We ran r2SCAN+rVV10 on bare InP(110) following hydrogen adsorption, 8.2 × 10¹⁴ cm⁻² H added (A = 1.47 nm² per surface cell) (remark: this method missed its lab check on level shifts) and found that its ΔE_vac vs. the unmodified surface (referenced to the potential deep in the slab) is -0.18 eV.
When an otherwise bare anatase TiO₂(101) slab carrying 0.9 adsorbed HBr per nm² (A = 1.16 nm² per surface cell) is calculated with HSE06//r2SCAN+rVV10, the ΔE_vac vs. the unmodified surface (referenced to the potential deep in the slab) is 0.38 eV.
When reconstructed, F-bearing fluorinated wurtzite ZnO(101̄0) after substitution of F for O (1.5 O sites per nm², 2 F per site) (A = 1.34 nm² per surface cell) is calculated with HSE06//r2SCAN+rVV10 (remark: a rebuilt layer, which a real surface needn't reach), the ΔE_vac vs. the unmodified surface (referenced to the potential deep in the slab) is 0.29 eV.
We ran r2SCAN+rVV10 on hydroxylated monoclinic HfO2(001), with 7.6 bridging OH per nm², after adsorbing 7.6 HF per nm² (1.05 nm² cell) (remark: a rebuilt layer, which a real surface needn't reach) and found that its ΔE_vac vs. the unmodified surface (referenced to the potential deep in the slab) is -0.30 eV.
We ran rev-vdW-DF2//r2SCAN+rVV10 on Br/Ge(100), coverage 7.8 Br nm⁻², adsorbed on the clean p(2×2) buckled-dimer reconstruction (A = 1.28 nm² per surface cell) (remark: a rebuilt layer, which a real surface needn't reach; r2SCAN+rVV10 missed its lab check on level shifts) and found that its ΔE_vac vs. the unmodified surface (referenced to the potential deep in the slab) is 1.13 eV.
We ran rev-vdW-DF2//r2SCAN+rVV10 on β-Si₃N₄(101̄0) after exchange of 4.5 N/nm² for F at a F:N ratio of 3:1, starting from the bare surface (A = 1.32 nm² per surface cell) (remark: a rebuilt layer, which a real surface needn't reach) and found that its ΔE_vac vs. the unmodified surface (referenced to the potential deep in the slab) is 0.75 eV.
We ran r2SCAN+rVV10 on the pristine monoclinic ZrO₂(1̄11) slab after swapping 6.8 O atoms per nm² for 2 Br atoms each (A = 1.33 nm² per surface cell) (remark: a rebuilt layer, which a real surface needn't reach) and found that its ΔE_vac vs. the unmodified surface (referenced to the potential deep in the slab) is 1.41 eV.
When initially bare MgO(100), after adsorbing 11.4 HF per nm² (1.41 nm² cell) is calculated with rev-vdW-DF2//r2SCAN+rVV10 (remark: a rebuilt layer, which a real surface needn't reach), the ΔE_vac vs. the unmodified surface (referenced to the potential deep in the slab) is 0.03 eV.
We ran r2SCAN+rVV10 on SnO₂(110) (rutile, fluorinated, 4.7 terminal + 4.7 bridging F per nm²) after 1:2 replacement of O by F at 3.1 O sites per nm² (A = 1.29 nm² per surface cell) (remark: a rebuilt layer, which a real surface needn't reach; sensitive to the slab's thickness) and found that its ΔE_vac vs. the unmodified surface (referenced to the potential deep in the slab) is 0.81 eV.
We ran rev-vdW-DF2//r2SCAN+rVV10 on H/Si(100), coverage 1.7 H nm⁻², adsorbed on the clean p(2×2) buckled-dimer reconstruction (A = 1.18 nm² per surface cell) (remark: r2SCAN+rVV10 missed its lab check on level shifts) and found that its ΔE_vac vs. the unmodified surface (referenced to the potential deep in the slab) is -0.07 eV.
When Si0.5Ge0.5(100), with OH on each dimer's Si and H on its Ge, on alternate sides of the row, after replacing 3.3 OH per nm² by Cl (A = 1.23 nm² per surface cell) is calculated with rev-vdW-DF2//r2SCAN+rVV10 (remark: one random arrangement of the alloy; r2SCAN+rVV10 missed its lab check on level shifts), the ΔE_vac vs. the unmodified surface (referenced to the potential deep in the slab) is 0.93 eV.
We ran r2SCAN+rVV10 on Cl-substituted α-Al₂O₃(0001) (initially bare, 5.1 O replaced per nm², 2 Cl per replaced O) (A = 1.37 nm² per surface cell) (remark: a rebuilt layer, which a real surface needn't reach) and found that its ΔE_vac vs. the unmodified surface (referenced to the potential deep in the slab) is 3.25 eV.
We ran RPBE//r2SCAN+rVV10 on pristine a-InGaZnO₄ after substitution of S for 6.0 O/nm² (A = 1.16 nm² per surface cell) (remark: a rebuilt layer, which a real surface needn't reach; one patch of a glass that a learned potential made) and found that its ΔE_vac vs. the unmodified surface (referenced to the potential deep in the slab) is -0.03 eV.
We ran rev-vdW-DF2//r2SCAN+rVV10 on an initially bare In₂O₃(111) slab in the bixbyite structure with 5.1 O/nm² removed and 2 Cl added in place of each (A = 1.78 nm² per surface cell) (remark: a rebuilt layer, which a real surface needn't reach) and found that its ΔE_vac vs. the unmodified surface (referenced to the potential deep in the slab) is 1.56 eV.
We ran r2SCAN+rVV10 on Cl-substituted α-quartz SiO₂(0001) (3.5 O nm⁻² removed from the clean siloxane surface, 2 Cl added per O removed) (A = 1.44 nm² per surface cell) (remark: a rebuilt layer, which a real surface needn't reach) and found that its ΔE_vac vs. the unmodified surface (referenced to the potential deep in the slab) is 0.26 eV.
When restructured clean β-Ga₂O₃(010) after a surface uptake of 5.1 HCl nm⁻² (A = 1.37 nm² per surface cell) is calculated with HSE06//r2SCAN+rVV10 (remark: a rebuilt layer, which a real surface needn't reach), the ΔE_vac vs. the unmodified surface (referenced to the potential deep in the slab) is -0.31 eV.